DFT results

[DFT (PBEsol)] monoclinic Ba₂BiTaO₆: cell volume per atom = 15.5 A^3/atom
[DFT (r2SCAN)] (110) orthorhombic ordered Zr₀.₅Ti₀.₅Si₂ surface (F222), 8.6 Å thick film: surface energy per unit area = 2.05 J/m^2
[DFT (LDA)] trigonal Ge₅Si₂C (P3m1): D(E) averaged from about 0.4 eV below to about 0.4 eV above EF = 0.084 states/eV per atom
[DFT (PBE)] (0001) trigonal MnFe₂ surface (P3̄m1), 7.3 Å thick film (remark: doubtful): vacuum work function = 4.03 eV
[DFT (LDA)] rhombohedral GeSb₂Te₄ (R3m), substitutional selenium impurity at the tellurium site (next to 3 Sb), 1-in-16 replacement: substitution energy E_sub = -0.14 eV
[DFT (r2SCAN)] CoSi₂, slab cut parallel to the (110) plane, approx. thickness 9 Å, Ti instead of the outermost Si: net spin moment = 0.03 Bohr magnetons per atom
[PBE0] monoclinic BiSb₃Te₆ (Cm), substitutional silicon impurity at the antimony site (site 3 of 3), 1-in-9 replacement (remark: doubtful): total spin magnetic moment of the cell = 0.000 μB, maximum local spin moment = 0.000 μB
[DFT (PBE)] (010) monoclinic W₃GeSi₅ surface (Cm), 9.1 Å thick film: D(E) averaged from about 0.2 eV below to about 0.2 eV above EF = 0.522 states/eV per atom
[HSE06@PBE] monoclinic SnSe₂O₆ (P2₁/c), substitutional nitrogen impurity at the oxygen site (site 2 of 3), 8.33% N doping: calculated occupied-unoccupied gap = 2.564 eV, total spin magnetic moment of the cell = 1 μB, maximum local spin moment = 0.297 μB
[DFT (PBEsol)] rhombohedral CaHfAs₂ (R3̄m), neutral interstitial oxygen atom, 28-atom supercell under -0.5% (0001) biaxial strain ({111} of the parent cubic lattice): displacement d_max of the most displaced host atom = 0.340 angstrom
[HSE06@PBE] rhombohedral ordered WSe₀.₂₅S₁.₇₅ (R3m), two-dimensional crystal, 2 layers thick: calculated band gap = 1.87 eV
[DFT (PBEsol)] LuIn3Al4O12 (R3) (remark: doubtful): harmonic mean of the directional hole effective masses = 2.336 m_0
[DFT (PBE)] C15 LaRu2 (Fd-3m), Cu substituting for Ru, 1 in 16: substitution energy E_sub = -0.56 eV
[DFT (PBE)] tetragonal ordered Al₀.₅In₀.₅ (P4/mmm): D(E) averaged from about 0.2 eV below to about 0.2 eV above EF = 0.432 states/eV per atom, mean magnitude of the group velocity on the Fermi surface = 14.47 10⁵ m/s
[r²SCAN+D4+SOC] GaSb, neutral interstitial lithium atom, Sb-rich limit, 32-atom supercell (remark: doubtful: it includes the strain energy of another functional's geometry): E_f = 0.14 eV
[DFT (r2SCAN)] (010) orthorhombic ordered Ga₀.₅Al₀.₅Sb surface (Pmc2₁), 22.5 Å thick film: surface energy per unit area = 0.57 J/m^2
[DFT (PBE)] (112̄0) CuPt-ordered InP₀.₅As₀.₅ surface, 8.5 Å thick film (remark: doubtful: it includes the strain energy of another functional's geometry): surface energy per unit area = 0.49 J/m^2
[rev-vdW-DF2] (111) cubic C surface (Fd3̄m), H-terminated 4.1 Å slab: ionization potential = 4.37 eV
[PBE+D3] (112̄0) rhombohedral ordered AlP₀.₅As₀.₅ surface (R3m), 9.9 Å thick film (remark: doubtful: it includes the strain energy of another functional's geometry): surface energy per unit area = 0.96 J/m^2
[vdW-DF-cx] tetragonal Si₂GeC (P4̄m2) (remark: doubtful: it includes the strain energy of another functional's geometry): SiGe–SiC mixing energy (F4̄3m endmembers as reference) = 405.0 meV atom⁻¹
[r²SCAN+rVV10] rutile TiO2 (P42/mnm), (110) surface, 13.0 Å film: calculated band gap = 2.48 eV [measured: bulk TiO2 (rutile, P42/mnm): band gap 3.03 eV (bulk)]
[r²SCAN+rVV10] tetragonal YSc₂N₃ (P4/mmm) (remark: doubtful: it includes the strain energy of another functional's geometry): heat of formation = -2.16 eV atom⁻¹
[MACE-MPA-0 (machine-learned potential)] (100) orthorhombic ZrTaIr₂Si₂ surface (Pmn2₁), 7.8 Å thick film: surface energy per unit area = 2.58 J/m^2
[HSE03] Sc3AlN4 (C2/m): calculated smallest direct gap = 2.215 eV